{"formula": "Co1 Mg2 Rh1 Si1", "sg": "Pmc2_1, orthorhombic", "xc": "DFT-r2SCAN", "mean bond length at the Rh site for 3-fold coordination [angstrom]": 2.371}
{"formula": "Ca2 Co1 Mg1 Rh1", "sg": "C2/c, monoclinic", "xc": "DFT-PBEsol", "mean bond length at the Rh site for 3-fold coordination [angstrom]": 2.565, "mean bond length at the Co site for 3-fold coordination [angstrom]": 2.543}